Computed values

MS-B86bl run on V-Ni compound VNi (#141) (remark: doubtful: it includes the strain energy of another functional's geometry) finished: heat of formation = -0.12 eV atom⁻¹
GGA-PBEsol run on Mn-Au compound Mn₂Au₃ (#139) finished: heat of formation = -0.01 eV atom⁻¹